DFT results

La₃Ni₇Au₂ in No. 166 | r²SCAN | optical dielectric constant (real part, 633 nm) -1.8 | dielectric loss factor ε″ at 633 nm wavelength 23
LaPtP in No. 187 | r²SCAN | optical dielectric constant (real part, 633 nm) 5.2 | dielectric loss factor ε″ at 633 nm wavelength 13
Mg₈PdIn₂ in No. 71 | r²SCAN | optical dielectric constant (real part, 633 nm) -22 | dielectric loss factor ε″ at 633 nm wavelength 33
ScTi2B6 in P6/mmm | r²SCAN | optical dielectric constant (real part, 633 nm) 8.0 | dielectric loss factor ε″ at 633 nm wavelength 20
La2Ni3PdSi4 in P-4m2 | r²SCAN | optical dielectric constant (real part, 633 nm) 0.50 | dielectric loss factor ε″ at 633 nm wavelength 13
Li₂AuSn₂ in No. 141 | r²SCAN | optical dielectric constant (real part, 633 nm) 0.72 | dielectric loss factor ε″ at 633 nm wavelength 7.4
Y₄GeAsTe₂ in No. 10 | r2SCAN+rVV10 | optical dielectric constant (real part, 633 nm) 7.7 | dielectric loss factor ε″ at 633 nm wavelength 9.0
YAg₂Zn₉ in No. 166 | r²SCAN | optical dielectric constant (real part, 633 nm) 1.1 | dielectric loss factor ε″ at 633 nm wavelength 30